At the LDA level, Ca2LaInO (P4/mmm) shows an electronic density of states near the Fermi level (within about 0.4 eV) of 0.354 states/eV per atom and a highest Γ-point phonon frequency of the simulation cell of 327.0 cm⁻¹.

According to LDA, ordered TaSi₀.₅Ge₁.₅ (C2) (remark: doubtful: it includes the strain energy of another functional's geometry) has a ΔHf of -0.31 eV/atom.

At the TM level, FeCu₃ intermetallic (P4/mmm) shows a ΔHf of 0.19 eV/atom.

According to PET-MAD-S 1.6 (machine-learned potential), PdPt3Ag4 (C222) has an atomic volume of 16.2 A^3/atom.